Formula; Symmetry; Functional; Result
Ca2MgAs2; Cmc21, no. 36; r²SCAN+rVV10 and r²SCAN; "elastic constant (C11) 115 GPa; elastic constant (C12) 32.5 GPa; elastic constant (C13) 30.7 GPa; elastic constant (C22) 88.1 GPa; elastic constant (C23) 32.2 GPa; elastic constant (C33) 57.9 GPa"
Tl3VS4; I-43m, no. 217; r²SCAN+rVV10 and r²SCAN; "elastic constant (C11) 60.6 GPa; elastic constant (C12) 14.7 GPa; elastic constant (C44) 3.9 GPa"
RbVP2S7; C2, no. 5; r²SCAN+rVV10 and HSE06; "elastic constant (C44) 6.1 GPa; elastic constant (C55) 10.0 GPa; elastic constant (C66) 21.3 GPa; elastic constant (C15) 3.5 GPa; elastic constant (C25) -3.5 GPa; elastic constant (C35) 0.3 GPa"
LiZnPO4·H2O; Pna21; r2SCAN meta-GGA; "elastic constant (C44) 30.0 GPa; elastic constant (C55) 18.0 GPa; elastic constant (C66) 22.0 GPa"
HfSnSi2O7; C2, no. 5; r2SCAN meta-GGA; "elastic constant (C44) 85.0 GPa; elastic constant (C55) 93.0 GPa; elastic constant (C66) 55.6 GPa; elastic constant (C15) -10.5 GPa; elastic constant (C25) 30.7 GPa; elastic constant (C35) 17.0 GPa"
wurtzite AlAs; P63mc, no. 186; r2SCAN meta-GGA; "elastic constant (C11) 141 GPa; elastic constant (C12) 51.0 GPa; elastic constant (C13) 34.9 GPa; elastic constant (C33) 161 GPa; elastic constant (C44) 35.7 GPa"
YWO4; C2, no. 5; r²SCAN+U and HSE06; "elastic constant (C11) 296 GPa; elastic constant (C12) 100 GPa; elastic constant (C13) 136 GPa; elastic constant (C22) 240 GPa; elastic constant (C23) 103 GPa; elastic constant (C33) 277 GPa"
MgS; R3m; r2SCAN meta-GGA; "elastic constant (C11) 90.8 GPa; elastic constant (C12) 49.8 GPa; elastic constant (C13) 41.8 GPa; elastic constant (C33) 91.2 GPa; elastic constant (C44) 19.5 GPa; elastic constant (C14) 2.1 GPa"
VMoO5; Cm, no. 8; r²SCAN+U and HSE06; "elastic constant (C44) 48.0 GPa; elastic constant (C55) 51.2 GPa; elastic constant (C66) 55.7 GPa; elastic constant (C15) -33.5 GPa; elastic constant (C25) 11.5 GPa; elastic constant (C35) -33.9 GPa"
Sb2Se2S; R3m; r²SCAN+rVV10 and r²SCAN; "elastic constant (C11) 92.0 GPa; elastic constant (C12) 30.2 GPa; elastic constant (C13) 19.2 GPa; elastic constant (C33) 37.5 GPa; elastic constant (C44) 19.0 GPa; elastic constant (C14) -9.1 GPa"
SnB4O7; Pmn21, no. 31; r2SCAN meta-GGA; "elastic constant (C44) 103 GPa; elastic constant (C55) 131 GPa; elastic constant (C66) 127 GPa"
ZnCoCr4O8; F-43m, no. 216; r²SCAN+U and HSE06; "elastic constant (C11) 276 GPa; elastic constant (C12) 160 GPa; elastic constant (C44) 93.6 GPa"
AgB4O6F; C2, no. 5; r2SCAN meta-GGA; "elastic constant (C11) 139 GPa; elastic constant (C12) 45.0 GPa; elastic constant (C13) 13.4 GPa; elastic constant (C22) 167 GPa; elastic constant (C23) 12.1 GPa; elastic constant (C33) 31.8 GPa"
MgCdSe2; P3m1, no. 156; r²SCAN+rVV10 and r²SCAN; "elastic constant (C11) 73.6 GPa; elastic constant (C12) 44.7 GPa; elastic constant (C13) 37.8 GPa; elastic constant (C33) 81.3 GPa; elastic constant (C44) 13.2 GPa; elastic constant (C14) -0.1 GPa"
Cu2AsPO7; Cm, no. 8; r²SCAN and HSE06; "elastic constant (C11) 97.4 GPa; elastic constant (C12) 46.1 GPa; elastic constant (C13) 74.1 GPa; elastic constant (C22) 251 GPa; elastic constant (C23) 128 GPa; elastic constant (C33) 215 GPa"
LaIrSbO6; P312, no. 149; PBEsol+U; "elastic constant (C11) 246 GPa; elastic constant (C12) 137 GPa; elastic constant (C13) 103 GPa; elastic constant (C33) 157 GPa; elastic constant (C44) 55.4 GPa; elastic constant (C15) 19.2 GPa"
SrTeS3; Pna21, no. 33; r²SCAN+rVV10 and r²SCAN; "elastic constant (C11) 56.2 GPa; elastic constant (C12) 22.5 GPa; elastic constant (C13) 22.6 GPa; elastic constant (C22) 42.0 GPa; elastic constant (C23) 22.7 GPa; elastic constant (C33) 57.5 GPa"
CuAlCr4S8; F-43m; r²SCAN and HSE06; "elastic constant (C11) 152 GPa; elastic constant (C12) 71.8 GPa; elastic constant (C44) 53.7 GPa"
In2Te3; I41md, no. 109; r²SCAN+rVV10 and r²SCAN; "elastic constant (C11) 38.1 GPa; elastic constant (C12) 9.9 GPa; elastic constant (C13) 5.8 GPa; elastic constant (C33) 23.1 GPa; elastic constant (C44) 10.3 GPa; elastic constant (C66) 1.6 GPa"
TlH2PO3; Pna21; r2SCAN meta-GGA; "elastic constant (C44) 9.6 GPa; elastic constant (C55) 8.9 GPa; elastic constant (C66) 7.4 GPa"
Sr3Co2NbO9; C2; r²SCAN+U and HSE06; "elastic constant (C44) 55.5 GPa; elastic constant (C55) 81.2 GPa; elastic constant (C66) 54.0 GPa; elastic constant (C15) 14.1 GPa; elastic constant (C25) 8.8 GPa; elastic constant (C35) 5.8 GPa"
AgCu2TaSe4; P-42m, no. 111; r²SCAN+rVV10 and r²SCAN; "elastic constant (C11) 75.9 GPa; elastic constant (C12) 17.4 GPa; elastic constant (C13) 14.7 GPa; elastic constant (C33) 65.1 GPa; elastic constant (C44) 11.1 GPa; elastic constant (C66) 20.3 GPa"
SrNiTeO6; P312; r²SCAN+U; "elastic constant (C11) 241 GPa; elastic constant (C12) 98.8 GPa; elastic constant (C13) 62.1 GPa; elastic constant (C33) 135 GPa; elastic constant (C44) 45.7 GPa; elastic constant (C15) -18.3 GPa"
Ta2O5; Cm, no. 8; r2SCAN meta-GGA; elastic constant (C46) 6.9 GPa
Ag3(SeO4)F; P-43m, no. 215; r2SCAN meta-GGA; "elastic constant (C11) 75.8 GPa; elastic constant (C12) 69.4 GPa; elastic constant (C44) 7.8 GPa"
PtTiO4; I41md; r2SCAN meta-GGA; "elastic constant (C11) 474 GPa; elastic constant (C12) 35.9 GPa; elastic constant (C13) 201 GPa; elastic constant (C33) 441 GPa; elastic constant (C44) 105 GPa; elastic constant (C66) 25.0 GPa"
GdY15O24; C2, no. 5; r²SCAN and HSE06; "elastic constant (C11) 241 GPa; elastic constant (C12) 112 GPa; elastic constant (C13) 92.7 GPa; elastic constant (C22) 222 GPa; elastic constant (C23) 113 GPa; elastic constant (C33) 241 GPa"
3R-WS2; R3m; r²SCAN+rVV10 and r²SCAN; "elastic constant (C11) 257 GPa; elastic constant (C12) 60.2 GPa; elastic constant (C13) 12.8 GPa; elastic constant (C33) 44.2 GPa; elastic constant (C44) 15.0 GPa; elastic constant (C14) 3.6 GPa"
C8H4O4Sn; C2; r²SCAN+rVV10 and r²SCAN; "elastic constant (C44) 10.3 GPa; elastic constant (C55) 8.2 GPa; elastic constant (C66) 8.2 GPa; elastic constant (C15) 4.2 GPa; elastic constant (C25) -0.6 GPa; elastic constant (C35) -0.2 GPa"
SnGeSe2; Pmc21; r²SCAN+rVV10 and r²SCAN; "elastic constant (C44) 21.7 GPa; elastic constant (C55) 18.3 GPa; elastic constant (C66) 36.1 GPa"
GeO; P212121; r2SCAN meta-GGA; "elastic constant (C44) 30.8 GPa; elastic constant (C55) 8.2 GPa; elastic constant (C66) 24.6 GPa"
Mg2VO3(PO4); Cm, no. 8; r2SCAN meta-GGA; "elastic constant (C11) 151 GPa; elastic constant (C12) 74.0 GPa; elastic constant (C13) 90.1 GPa; elastic constant (C22) 177 GPa; elastic constant (C23) 102 GPa; elastic constant (C33) 205 GPa"